Calculated properties

[PBEsol+DMFT] Mn4Ru4Rh4SiGe3 (P-43m): largest long-lived d-shell local moment in the paramagnetic state = 3.752 μ_B, largest instantaneous d-shell moment m_inst = 3.881 μ_B
[PBEsol+DMFT] YMn3Al3GaO12 (R-3) (remark: not the ground state): largest long-lived d-shell local moment in the paramagnetic state = 3.955 μ_B, largest instantaneous d-shell moment m_inst = 4.033 μ_B
[PBEsol+DMFT] AlVO4 (P2/c): largest long-lived d-shell local moment in the paramagnetic state = 0.042 μ_B, largest instantaneous d-shell moment m_inst = 1.440 μ_B
[PBEsol+DMFT] KMnCl3 (potassium manganese chloride) (P-1), chromium substituting for manganese, site fraction 1/6: largest long-lived d-shell local moment in the paramagnetic state = 4.852 μ_B, largest instantaneous d-shell moment m_inst = 4.867 μ_B
[PBEsol+DMFT] MnAsS4 (C2/m): largest long-lived d-shell local moment in the paramagnetic state = 2.419 μ_B, largest instantaneous d-shell moment m_inst = 2.812 μ_B
[PBEsol+DMFT] Mn8N, thin film exposing the (111) face, approximately 8 Å thick: largest long-lived d-shell local moment in the paramagnetic state = 2.994 μ_B, largest instantaneous d-shell moment m_inst = 3.331 μ_B
[PBEsol+DMFT] Hf2ZrVSe8 (P2/m), neutral Hf vacancy (site 1 of 2), 24-atom cell: largest long-lived d-shell local moment in the paramagnetic state = 0.563 μ_B, largest instantaneous d-shell moment m_inst = 1.844 μ_B
[PBEsol+DMFT] TiTaO4 (P21/c): largest long-lived d-shell local moment in the paramagnetic state = 0.912 μ_B, largest instantaneous d-shell moment m_inst = 1.341 μ_B